Computed values

ωB97M-V/SMD//B3LYP-D4 with no outer waters run on aqueous species Ti(C₃H₂O₄)₂(OH)₂²⁻, octahedral, singlet, ligand bound by 4 carboxyl O; ligand, in any protonation state: malonate finished: min. Wiberg BO for Ti–O(carboxyl) = 0.43, Ti–O(ligand carboxyl) Wiberg bond order (max.) = 0.52, Ti–OH Wiberg bond index = 0.97